DFT results

4H-SiC, pair made of a Si vacancy and a C-on-Si antisite defect, polytype: 4H, defect charge: -1, total spin: 3/2, sites: hexagonal Si and quasi-cubic Si, approx. defect point group: Cs
functional: DD-PBE0 on HSE06 geometries
remark: such values missed their lab check; not corrected for spin contamination; values under 150 MHz may be the supercell's; D's sign means little
spin-spin contribution to the zero-field splitting D: 345 MHz
magnitude of the zero-field splitting parameter E (spin-spin contribution only): 111 MHz